DFT results

rVV10 run on rhombohedral Kr (space group R3̄m) (remark: doubtful: two programs disagree under rVV10) finished: atomic volume = 42.0 Å³ per atom